Computed values

Q: What does hybrid DFT (HSE06) give for the (010) surface of Pd5Se4 in P21/c (4.6 Å film)?
A: The computed E_gap is 0.00 eV.

Q: What does HSE06@PBE give for a (010)-oriented surface of monoclinic AgBi2S3Cl in P21/m (6.0 Å slab)?
A: The electron affinity (EA) is 4.19 eV.